First-principles data

| Compound | Symmetry | Case | Functional | Ionization energy [eV] |
|---|---|---|---|---|
| Al2CS (11-20) surface | R-3m | 6.4 Å slab | PBE+D4 | 4.75 |